Calculated properties

| compound | space group | method | remark | magnetization M [μB per atom] |
|---|---|---|---|---|
| BeW2N4 | R3m | r²SCAN | - | 0.00 |
| Sc3TiMnP5 | P3m1 | r2SCAN+rVV10 | the magnetic order is undecided | 0.00 |
| AgBi2SbO6 | R3 | r2SCAN+rVV10 | - | 0.00 |
| Zn3Mn5O8 | I-43m | r2SCAN+U | - | 0.00 |